Calculated properties

NbRuIrCo in Pmmm (+0.8% isotropic strain within the (001) plane) was studied in HSE06, where its lowest Γ-point phonon frequency excluding acoustic modes (imaginary reported as negative) equals 147.5 cm^-1.
Within HSE06, Al4GeHfO10 in Amm2 (at 10 gigapascals) is found to have a lowest Γ-point phonon frequency excluding acoustic modes (imaginary reported as negative) of 127.9 cm^-1.
Ce2N2Se in P-3m1 (-3% isotropic strain within the (0001) plane) was studied in HSE06, where its lowest Γ-point phonon frequency excluding acoustic modes (imaginary reported as negative) equals 120.2 cm^-1.
Within MACE-MPA-0 (machine-learned potential), KLiPdO2 in C2/m is found to have a lowest Γ-point phonon frequency excluding acoustic modes (imaginary reported as negative) of -75.58 cm^-1.
Within PBEsol, MoZn5 in Cmmm is found to have a lowest Γ-point phonon frequency excluding acoustic modes (imaginary reported as negative) of 113.6 cm^-1.
Within PET-OMat-S (machine-learned potential), NbCu2 in I4/mmm is found to have a lowest Γ-point phonon frequency excluding acoustic modes (imaginary reported as negative) of 146.5 cm^-1.
Within rVV10, SrCdAsI in R-3m ((0001) plane strained biaxially by +2%, remaining dimensions unchanged) is found to have a lowest Γ-point phonon frequency excluding acoustic modes (imaginary reported as negative) of 24.84 cm^-1.
Within PET-OMat-S (machine-learned potential), NiFe5 in P2/m is found to have a lowest Γ-point phonon frequency excluding acoustic modes (imaginary reported as negative) of -49.52 cm^-1.
Within r2SCAN, ZnSnF6 (zinc hexafluorostannate) in R-3 is found to have a lowest Γ-point phonon frequency excluding acoustic modes (imaginary reported as negative) of 121.6 cm^-1.
Within PBEsol, KGeO6I in P312 is found to have a lowest Γ-point phonon frequency excluding acoustic modes (imaginary reported as negative) of 105.7 cm^-1, a mean high-frequency relative permittivity of 3.116, a directionally averaged long-wavelength refractive index of 1.765 and a Δn (n_e − n_o) of -0.294.
Ge5C3 in Cm (+1% biaxial strain in the (001) plane) was studied in r2SCAN, where its lowest Γ-point phonon frequency excluding acoustic modes (imaginary reported as negative) equals 81.96 cm^-1.
Within LDA, Sc2ZnAl3 in R-3m (+1.5% isotropic strain within the (0001) plane) is found to have a lowest Γ-point phonon frequency excluding acoustic modes (imaginary reported as negative) of 112.2 cm^-1.